Computed values

[HSE06 hybrid DFT] O vacancy with added 2 F near the interface of SiO2 on the polar faces of 4H-SiC, in a-SiO2 0.7 Å from interface 2, the C-face 4H-SiC(000-1)/a-SiO2 interface (remark: one site in one model; a metastable level; its depth differs with its charge; this method missed its lab check): transition level above valence band of 4H-SiC (0/-1) = 2.69 eV, transition level above valence band of 4H-SiC (-1/-2) = 2.49 eV